Computed values

Within HSE06, an oxygen vacancy next to a hafnium atom occupying a silicon lattice site in quartz (SiO2) in P3_221 (charge -1, spin 1/2, about C1 symmetry, nucleus: O with 1 Si at 1.58 Å and 1 Hf at 1.97 Å, 1.97 Å from the atom with the most spin) (remark: a lower, rearranged state exists) is found to have a smallest-magnitude principal value of the ¹⁷O hyperfine tensor of 3.02 MHz, a principal component of A(¹⁷O) with the second-largest magnitude of 4.17 MHz, a largest-magnitude principal value of the ¹⁷O hyperfine tensor of -9.10 MHz and a core-polarization contribution to the ¹⁷O isotropic hyperfine coupling constant of 1.84 MHz.